DFT results

- monoclinic Co5AgCu2 (Pm), (100) plane strained biaxially by +1.6%, remaining dimensions unchanged: MACE-MPA-0 (machine-learned potential) energy relative to the unstrained cell 6.582 meV/atom, mean in-plane stress, positive in tension 5.196 GPa
- monoclinic Ga4Al2P3As3 (Cm), +1% uniaxial deformation along [010]: HSE06@PBE calculated smallest direct gap 1.621 eV
- tetragonal SiSn (I-4m2): DFT-PBEsol density of states within about 0.2 eV of the Fermi level 0.404 states/eV per atom, mean Fermi velocity 12.41 10⁵ m/s
- Cu (I4/mmm): MEAM (force field) energy relative to the bcc structure -4.53 meV/atom